Calculated properties

An In atom (with a share of the trapped electrons; neighbours O at 2.10, 2.17, 2.20 and 2.34 Å; nearest metal In at 2.80 Å; 3.9 Å from the defect) at interstitial H (charge -1; as a hydroxyl; nearest metals Zn at 2.5 Å, In at 2.7 Å, Ga at 2.9 Å, In at 3.0 Å and In at 3.0 Å) in a-InGaZnO4 cooled at a rate of 270 × 10¹² K/s was studied in HSE06 on r2SCAN geometries (remark: such values missed their lab check, which had only other elements; a learned potential made the glass; it may ionize in a larger cell; metals trap two of the electrons, and in HSE06 such forms are almost never as stable as charge +1), where its C_Q(¹¹⁵In) equals 337 MHz and its EFG asymmetry parameter η equals 0.82.